Within r2SCAN+rVV10, Al substituting for Si (site 4 of 5) in SnSi9 [Cm] (1 in 45) (remark: doubtful) is found to have an energy of substitution of 0.62 eV.
Within BEEF-vdW, palladium-site zinc (next to 4 Hf and 8 Pd) in tetragonal AlPd6Hf [P4/mmm, #123] (1 in 24) (remark: doubtful: it includes the strain energy of another functional's geometry) is found to have an energy of substitution of -0.01 eV.
Ir substituting for Si in C40 CrSi2 [P6222] (1 in 18) was studied in LAK (remark: doubtful: it includes the strain energy of another functional's geometry), where its energy of substitution equals 1.74 eV.
Iron-site palladium in awaruite (FeNi3) (1 in 8) was studied in vdW-DF-cx (remark: doubtful: it includes the strain energy of another functional's geometry), where its energy of substitution equals 0.55 eV.
Tin-site phosphorus in cubic SnO2 [Pa-3, #205] (1 in 8) was studied in PET-MAD-S 1.6 (machine-learned potential), where its energy of substitution equals 1.48 eV.
Within PET-MAD-S 1.6+D3(BJ) (machine-learned potential), gallium-site germanium (site 3 of 3) in monoclinic Al3Ga3P4As2 [Cm, #8] (1 in 9) is found to have an energy of substitution of 0.90 eV.
Within r2SCAN+D3(BJ)-ATM, Hg substituting for Ga in chalcopyrite CuGaSe2 [I-42d] (1 in 8) is found to have an energy of substitution of 1.50 eV.
Within SevenNet-0 (machine-learned potential), molybdenum-site niobium in D019 Co3Mo [P6_3/mmc, #194] (1 in 6) is found to have an energy of substitution of 0.00 eV.
Sulfur-site selenium (site 1 of 2) in hexagonal Ni3Cs2S4 [P6_3/mmc, #194] (1 in 16) was studied in DFT-r2SCAN, where its energy of substitution equals 0.34 eV.
Selenium-site bismuth in rhombohedral Mg4SeTe3 [R3m, #160] (1 in 4) was studied in MACE-MPA-0 (machine-learned potential), where its energy of substitution equals 2.48 eV.
Within AM05, antimony-site tellurium (site 2 of 2) in trigonal AlIn3As2Sb2 [P3m1, #156] (1 in 8) (remark: doubtful: it includes the strain energy of another functional's geometry) is found to have an energy of substitution of -0.02 eV.
Within DFT-r2SCAN, strontium-site calcium in rhombohedral ZrSrPI [R3m, #160] (1 in 7) is found to have an energy of substitution of 0.01 eV.